Calculated properties

## B19 MoRh(001) surface, 9.6 Å thick film
DFT (PBEsol) results
calculated VBM–CBM gap: 0.0 eV
lab value: bulk MoRh (phase not stated): band gap = 0 eV (a metal, no gap)

## Pb4SnS3Se2 in Imm2
EV93 results
calculated VBM–CBM gap: 0.6 eV

## molybdenum(VI) nitride trichloride in P-1
HSE06 hybrid DFT results
calculated VBM–CBM gap: 2.7 eV

## BaIrAs2(001) surface in Cmcm, 4.5 Å thick film
HSE06 hybrid DFT results
calculated VBM–CBM gap: 0.0 eV